Task: estimate the PBE0 result for SrAgP [P63/mmc].
Answer: calculated band gap 1.5 eV

Q: What does DFT-HSE06 give for Mo2PtNi [Pmmm]?
A: The calculated band gap is 0.0 eV.

Q: What does B3PW91 give for AgTlSnCl5F [P1]?
A: The calculated band gap is 4.0 eV.

Task: estimate the DFT-HSE06 result for Sn2GePb5 [Pm].
Answer: calculated band gap 0.0 eV